First-principles data

We ran DFT (r2SCAN) on BaAlF5 (P21) and found that its density is 4.64 g/cm³, its decomposition energy (negative if stable) is -2 meV/atom and its energy of cohesion is 5.50 eV atom⁻¹. Experimentally, BaAlF5 (α, orthorhombic, P212121) has a density of 4.53 g/cm³ (powder).

We ran r2SCAN+rVV10 on Sc3Hf5Sb4 (Amm2) and found that its density is 8.96 g/cm³, its decomposition energy (negative if stable) is 41 meV/atom, its energy of cohesion is 5.46 eV atom⁻¹ and its density of states at the Fermi energy is 0.51 per eV per atom.